DFT results

ordered Cd0.5Zn0.5PbAs2 (I-4) by r2SCAN → N(E) within ~0.2 eV of EF 0.042 states/eV per atom
stannite copper cobalt tin selenide by SevenNet-l3i5 (machine-learned potential) → formation energy per atom -0.24 eV atom⁻¹